First-principles data

Crystal & Space group & System & Theory & Remark & Result \\
\hline
MoAs2 & C2/m & Al substituting for Mo, 1 in 12 & DFT-LDA & - & density of states within about 0.4 eV of the Fermi level 0.424 states/eV per atom \\
hexagonal SrCuAs & P6$_3$/mmc & lead replacing copper (Pb$_\text{Cu}$), sublattice concentration 1/8 & GGA-PBEsol & - & density of states within about 0.4 eV of the Fermi level 0.256 states/eV per atom \\
Ti4AgAl5 & P4/mmm & neutral Ti vacancy (site 2 of 2), 40-atom cell & GGA-PBEsol & - & density of states within about 0.4 eV of the Fermi level 0.703 states/eV per atom \\
orthorhombic Ti$_3$Pd$_4$Al & Pmma & neutral antisite titanium on the aluminum sublattice (Ti$_\text{Al}$), 32-atom supercell & GGA-PBEsol & - & density of states within about 0.4 eV of the Fermi level 1.036 states/eV per atom; spin polarisation near the Fermi level 1.73 %; net spin moment of the cell 1.363 μB; largest spin moment on one atom 0.299 μB \\
tetragonal Ru$_2$PtNiAl$_4$ & P4mm & indium replacing ruthenium (In$_\text{Ru}$) (14-fold site), sublattice concentration 1/8 & GGA-PBEsol & - & density of states within about 0.4 eV of the Fermi level 0.338 states/eV per atom \\
orthorhombic Ti$_2$NbRuAl$_4$ & Pmmm & - & DFT-LDA & - & density of states within about 0.4 eV of the Fermi level 0.656 states/eV per atom \\
TiTaC2 & P4mm & Hf substituting for Ta (site 3 of 3), 1 in 12 & GGA-PBEsol & - & density of states within about 0.4 eV of the Fermi level 0.282 states/eV per atom \\
monoclinic Mo$_5$Al & C2/m & - & HISS & - & density of states within about 0.4 eV of the Fermi level 0.400 states/eV per atom \\
tetragonal Y$_3$PdAg$_2$ & P4/mmm & - & DFT-LDA & - & density of states within about 0.4 eV of the Fermi level 0.765 states/eV per atom \\
monoclinic Zr$_3$Ti$_2$TaN$_6$ & C2/m & - & SG4 & - & density of states within about 0.4 eV of the Fermi level 0.395 states/eV per atom \\
orthorhombic Ti$_3$Hf$_2$C$_2$N$_3$ & Imm2 & neutral nitrogen vacancy (V$_\text{N}$) (site 2 of 3), 50-atom supercell & r2SCAN meta-GGA & - & density of states within about 0.4 eV of the Fermi level 0.329 states/eV per atom \\
Hf6Zr2C4N & C2/m & - & r2SCAN meta-GGA & doubtful: the average over energy may be far from the value at the Fermi level itself, and can even change the other way & density of states within about 0.4 eV of the Fermi level 0.337 states/eV per atom \\
monoclinic ordered Ta$_{0.625}$Nb$_{0.375}$Co & Cm & - & HSE06 hybrid DFT & - & density of states within about 0.4 eV of the Fermi level 0.364 states/eV per atom \\
tetragonal La$_2$NiN$_2$ & I4/mmm & neutral antisite nickel on the nitrogen sublattice (Ni$_\text{N}$), 25-atom supercell & GGA-PBEsol & - & density of states within about 0.4 eV of the Fermi level 0.391 states/eV per atom \\
tetragonal Ag$_3$CuAl$_3$ & I4mm & cobalt replacing silver (Co$_\text{Ag}$) (next to 4 Ag, 5 Al and 4 Cu), sublattice concentration 1/15 & r2SCAN+rVV10 & - & density of states within about 0.4 eV of the Fermi level 0.243 states/eV per atom \\
cubic LaYAgCu & F-43m & calcium replacing yttrium (Ca$_\text{Y}$), sublattice concentration 1/8 & r2SCAN meta-GGA & - & density of states within about 0.4 eV of the Fermi level 0.771 states/eV per atom \\
tetragonal Ca$_2$Pt$_3$CuAl$_4$ & P-4m2 & neutral antisite calcium on the platinum sublattice (Ca$_\text{Pt}$) (4-fold site), 30-atom supercell & HSEsol & - & density of states within about 0.4 eV of the Fermi level 0.402 states/eV per atom \\
MgCo & Fd-3m & neutral Co vacancy (site 1 of 2), 24-atom cell & GGA-PBEsol & - & density of states within about 0.4 eV of the Fermi level 1.007 states/eV per atom; spin polarisation near the Fermi level -45.85 %; net spin moment of the cell 12.36 μB; largest spin moment on one atom 1.448 μB \\
χ-WCo$_3$ & - & - & r2SCAN+rVV10 & - & density of states within about 0.4 eV of the Fermi level 0.598 states/eV per atom; spin polarisation near the Fermi level -1.46 %; largest spin moment on one atom 0.753 μB \\
monoclinic MgAgF$_4$ & P2$_1$/c & - & r2SCAN-L & - & density of states within about 0.4 eV of the Fermi level 0.330 states/eV per atom \\
tetragonal Sc$_2$Rh$_4$Cu$_2$B & I4/mmm & - & r2SCAN+rVV10 & - & density of states within about 0.4 eV of the Fermi level 0.333 states/eV per atom \\
YScRhPt & P4mm & neutral Rh vacancy, 32-atom cell & r2SCAN meta-GGA & - & density of states within about 0.4 eV of the Fermi level 0.496 states/eV per atom \\
PtCoO$_2$ delafossite & - & antimony replacing cobalt (Sb$_\text{Co}$), sublattice concentration 1/7 & LDA+U & - & density of states within about 0.4 eV of the Fermi level 0.445 states/eV per atom \\
Pt3Cu2Al10 & C2/m & neutral Al interstitial, 45-atom cell & HISS & - & density of states within about 0.4 eV of the Fermi level 0.277 states/eV per atom \\
Ir3Si & I4/mcm & Hf substituting for Ir (13-fold site), 1 in 24 & r2SCAN+SOC & - & density of states within about 0.4 eV of the Fermi level 0.530 states/eV per atom \\
monoclinic Y$_4$SnPTe$_2$ & P2/m & neutral tin vacancy (V$_\text{Sn}$), 32-atom supercell & HSE06 hybrid DFT & - & density of states within about 0.4 eV of the Fermi level 0.333 states/eV per atom \\
orthorhombic Hf$_2$ZrIrAu$_2$Al$_3$ & Amm2 & - & DFT-LDA & - & density of states within about 0.4 eV of the Fermi level 0.571 states/eV per atom \\
Zr2VFe3 & R-3m & Ta substituting for Zr, 1 in 8 & r2SCAN+rVV10 & doubtful & density of states within about 0.4 eV of the Fermi level 0.795 states/eV per atom; spin polarisation near the Fermi level 20.24 %; net spin moment of the cell 16.39 μB; largest spin moment on one atom 2.451 μB \\
rhombohedral PtTe & R-3m & germanium replacing platinum (Ge$_\text{Pt}$), sublattice concentration 1/14 & rVV10 & - & density of states within about 0.4 eV of the Fermi level 0.527 states/eV per atom \\
hexagonal ZrMo$_2$N$_3$ & P6$_3$/mcm & - & OFR2 & - & density of states within about 0.4 eV of the Fermi level 0.473 states/eV per atom \\
Ta2FeIr2NiZn2 & P-4m2 & - & SG4 & - & density of states within about 0.4 eV of the Fermi level 0.478 states/eV per atom \\
cubic Mg$_4$Bi$_3$ & I-43d & - & GGA-PBEsol & - & density of states within about 0.4 eV of the Fermi level 0.493 states/eV per atom \\